Simulation summary

bare (111)-oriented gold surface, Si atom (in ClH2Si; bonded to 2 H and Cl, and to Au of the surface) of the adsorbed product of the step SiH2Cl2 → SiH2Cl* + Cl*, adsorption density 0.86 nm⁻² / RPBE ΔSCF on r²SCAN+rVV10 geometries (remark: not checked against measurements; the real surface's full reconstruction is left out; the product may have lower forms) / Si 2p3/2 CLS (reference: Si bonded to 2 H and 2 Cl in SiH₂Cl₂ gas, adsorbate-free surface WF added): -3.64 eV
hydroxyl-terminated wurtzite ZnO(0001) with bridging OH at a surface density of 5.6 nm⁻², Si atom (in C4H13N2Si; bonded to H and 2 N, and to O of the surface) of the adsorbed product of the step O-H* + SiH(NMe2)3 → O-SiH(NMe2)2* + HNMe2, adsorption density 0.92 nm⁻² / r²SCAN ΔSCF on r²SCAN+rVV10 geometries (remark: not checked against measurements; the slab has an unscreened polarization field; the product may have lower forms) / shift in Si 2p3/2 binding energy relative to Si bonded to H and 3 N in SiH(NMe2)3 gas: -1.53 eV / initial-state part of the Si 2p3/2 shift (relative to Si bonded to H and 3 N in gaseous SiH(NMe2)3): -0.51 eV / final-state (screening) part of the Si 2p3/2 shift (relative to Si bonded to H and 3 N in gaseous SiH(NMe2)3): -1.02 eV
pristine bixbyite-type Y₂O₃(111), Si atom (in C3H9Si; bonded to 3 C, and to O of the surface) of reacted SiMe3Cl (split into C3H9Si (on O and Y) and Cl (on Y)), adsorption density 0.52 nm⁻² / HSE06 ΔSCF on r²SCAN+rVV10 geometries (remark: not checked against measurements; other products may be lower) / ΔEB(Si 2p3/2) relative to Si bound to one Cl and 3 C in gaseous (CH3)3SiCl: -1.21 eV
(101) surface of α-cristobalite SiO₂ with a single-silanol density of 4.9 nm⁻², Si atom (in C3H9ClSbSeSi; bonded to 3 C and Se) of the adsorbed product of the step O-SbCl2* + Se(SiMe3)2 → O-SbCl(Se(SiMe3))* + SiMe3Cl (earlier: SbCl3 binds at O-H and loses Cl as HCl), adsorption density 0.61 nm⁻² / r²SCAN ΔSCF on r²SCAN+rVV10 geometries (remark: not checked against measurements; the product may have lower forms; less sure, as electrons probably drifted into a level that the hole pulls down) / core-level Si 2p3/2 binding-energy shift (relative to Si bonded to 3 C and Se in gaseous Se(SiMe3)2): -0.13 eV / final-state (screening) part of the Si 2p3/2 shift (relative to Si bonded to 3 C and Se in gaseous Se(SiMe3)2): -0.57 eV
pristine (101) facet of anatase TiO₂, Si atom (bonded to H and 3 Cl) of intact adsorbed SiHCl3, adsorption density 0.86 nm⁻² / r²SCAN ΔSCF on r²SCAN+rVV10 geometries (remark: not checked against measurements; at best metastable, as a reacted form is lower) / Si 2p3/2 binding energy shift vs. gaseous SiHCl₃ (reference Si bonded to H and 3 Cl): -0.61 eV / ΔEB^IS(Si 2p3/2) with respect to Si bound to H and 3 Cl in gaseous SiHCl₃: 0.58 eV / final-state effect on the Si 2p3/2 BE shift, referenced to Si bonded to H and 3 Cl in the gas-phase SiHCl₃ molecule: -1.19 eV